formula  symmetry  case  method  remark  result
BaPdAs  -  thin film exposing the (11-20) face, ca. 9 Å thick, outermost palladium exchanged for platinum  PBEsol  -  density of states within about 0.2 eV of the Fermi energy 0.826 states/eV per atom
Ga<sub>6</sub>Al<sub>2</sub>As<sub>7</sub>Sb  Pmm2, No. 25  neutral gallium vacancy defect (site 3 of 3), relative to the pure elements, supercell of 32 atoms  LDA  doubtful: it includes the strain energy of another functional's geometry  formation energy 3.12 eV
Ga<sub>3</sub>AlSb<sub>2</sub>As<sub>2</sub>  Amm2, No. 38  -  PBEsol  -  mean atomic volume 25.8 Å^3/atom
Hf4Fe2PdPtSb4  I-4  -  HSE06  -  calculated band gap 1.41 eV
Ca6Sn2NF  Fm-3m  -  PET-MAD-S 1.6 (machine-learned potential)  -  mean atomic volume 23.5 Å^3/atom
Ti<sub>3</sub>In  -  thin film exposing the (10-10) face, ca. 10 Å thick, outermost indium exchanged for aluminum  r²SCAN  doubtful  E<sub>vac</sub> − E<sub>F</sub> 4.29 eV
HfCu<sub>2</sub> (11-20) surface  P6/mmm, No. 191  film thickness 6.3 Å  optB88-vdW  -  E<sub>vac</sub> − E<sub>F</sub> 4.60 eV
Ge<sub>8</sub>SSe<sub>3</sub>Te<sub>4</sub>  Pm, No. 6  phosphorus dopant on a tellurium site (site 4 of 4), 1 out of 8  r2SCAN+rVV10  -  calculated largest eigenvalue gap in the neighborhood of the Fermi level 0.424 eV; calculated energy gap between occupied and unoccupied states 0.000 eV
Hf<sub>6</sub>TiN<sub>7</sub>  R-3, No. 148  -  HSE12s  doubtful  density of states within about 0.4 eV of the Fermi energy 0.295 states/eV per atom
In<sub>2</sub>AlGaSSe<sub>3</sub>  Pm, No. 6  -  r2SCAN+D3(BJ)  -  directional harmonic mean hole mass ⟨1/m<sub>h</sub>*⟩⁻¹ 0.371 m₀; Hill shear modulus 17.08 GPa; Young's modulus (Voigt–Reuss–Hill average) 42.67 GPa; formation energy referenced to the Pm phases of In<sub>2</sub>Ga<sub>2</sub>SSe<sub>3</sub> and In<sub>2</sub>Al<sub>2</sub>SSe<sub>3</sub> -6.059 meV atom⁻¹; Poisson's ratio from the Hill-averaged bulk and shear moduli 0.249
CaLaPt<sub>4</sub>  F-43m, No. 216  neutral platinum vacancy defect, 24-atom host supercell  r2SCAN+SOC  -  density of states within about 0.4 eV of the Fermi energy 0.570 states/eV per atom
Fe<sub>7</sub>B<sub>3</sub>  P6<sub>3</sub>mc, No. 186  neutral carbon at an interstitial site, 40-atom host supercell  LDA  -  density of states within about 0.4 eV of the Fermi energy 0.983 states/eV per atom; electron spin polarization in an energy window around E<sub>F</sub> -21.00 %; total spin moment per cell 45.6 μB; largest on-site spin moment 1.893 μB
CaNiSi<sub>2</sub> (11-20) surface  P6<sub>3</sub>/mmc, No. 194  film thickness 3.8 Å  HISS  -  E<sub>vac</sub> − E<sub>F</sub> 3.90 eV
Ni6In2N  Fm-3m  (111) surface, 13.0 Å film  N12  -  E<sub>vac</sub> − E<sub>F</sub> 4.47 eV
Sc<sub>2</sub>LiAlGa  Pmc2<sub>1</sub>, No. 26  -  r²SCAN  -  mean atomic volume 19.7 Å^3/atom
Hf<sub>6</sub>C<sub>5</sub>O (010) surface  C2/m, No. 12  film thickness 9.8 Å  PBEsol  -  E<sub>vac</sub> − E<sub>F</sub> 3.81 eV
HfRuPtSi2  I-4m2  (100) surface, 7.9 Å film  r2SCAN+rVV10+SOC  doubtful: it includes the strain energy of another functional's geometry  specific surface energy 2.51 J/m2
Pd<sub>2</sub>P  Cmc2<sub>1</sub>, No. 36  tellurium dopant on a phosphorus site (9-fold site), doped with 25% tellurium  vdW-DF  -  density of states within about 0.4 eV of the Fermi energy 0.353 states/eV per atom
Cr<sub>2</sub>TeO<sub>6</sub>  -  thin film exposing the (001) face, ca. 9 Å thick, outermost oxygen exchanged for selenium  HSE12s  -  calculated band gap 0.00 eV
ordered Cd<sub>0.75</sub>Hg<sub>0.25</sub>Se  Pm, No. 6  neutral mercury vacancy defect, relative to the pure elements, supercell of 32 atoms  r2SCAN+D4  doubtful: it includes the strain energy of another functional's geometry  formation energy 2.76 eV
ordered Zr<sub>0.25</sub>Ti<sub>0.75</sub>N  I4/mmm, No. 139  oxygen dopant on a nitrogen site (next to 4 Ti and 2 Zr), 1 out of 16  PBEsol  -  substitution energy -1.63 eV
MnFe<sub>2</sub>Ni (100) surface  I4/mmm, No. 139  film thickness 5.2 Å  HISS  doubtful: it includes the strain energy of another functional's geometry  specific surface energy 0.99 J/m2
TiV<sub>2</sub>Mn  Immm, No. 71  -  r²SCAN  -  Debye temperature from elastic wave velocities 384.0 K
FeCo<sub>3</sub>Pt  P2<sub>1</sub>/m, No. 11  -  PBEsol  -  density of states within about 0.2 eV of the Fermi energy 0.971 states/eV per atom; electron spin polarization in an energy window around E<sub>F</sub> -56.69 %; largest on-site spin moment 2.622 μB